First-principles data

We ran LAK on r²SCAN geometries on an O atom (bonded to 2 In and 1 Zn at 1.86 to 2.08 Å) in InGaZnO4 quenched into the amorphous state at 270 K ps⁻¹ (defect-free, melt-quenched sample 2) (remark: such values missed their lab check; a learned potential made the glass) and found that its electric quadrupole coupling constant C_Q of the O-17 nucleus is 4.21 MHz.